Calculated properties

Calculations on Li₅Sr₂Pd₅ (space group Pmmm) with r²SCAN yield a crystallographic density Dx of 5.70 g/cm^3, a formation energy ΔEcp relative to the most competing phases of 22 meV atom⁻¹, an E_coh per atom of 3.11 eV atom⁻¹ and a total DOS at the Fermi energy of 0.26 per eV per atom.

With r²SCAN, we obtain for In₇CrV₈O₃₂ (space group C2/m) a crystallographic density Dx of 4.62 g/cm^3, a formation energy ΔEcp relative to the most competing phases of 4 meV atom⁻¹ and an E_coh per atom of 5.40 eV atom⁻¹.